First-principles data

Formula; Symmetry; Case; Method; Remark; Result
amorphous In-Ga-Zn oxide (In:Ga:Zn = 2:2:1); -; "In atom (neighbours O at 2.02, 2.06, 2.15, 2.22 and 2.53 Å; nearest metal Ga at 2.98 Å; 3.55 Å from the defect) at interstitial H (charge +1; as a hydroxyl; nearest metals Ga at 2.3 Å, Ga at 2.5 Å, Zn at 2.6 Å, In at 2.7 Å and Zn at 3.2 Å)"; r2SCAN meta-GGA; "not checked against measurements; a learned potential made the glass; without the cell's charged background, about 0.2 eV higher per unit of positive charge; with the core hole its sign may differ"; "In 1s BE shift (initial state only) vs. mean In BE of the defect-free film 0.73 eV; defect-induced initial-state shift in the In 1s binding energy of the same atom 0.63 eV"
α-aluminium fluoride; R3̄c; O-for-F substitution; HSE06 hybrid DFT; not checked against measurements; "max. stable charge state q 1 e; lowest charge state that is stable -1 e"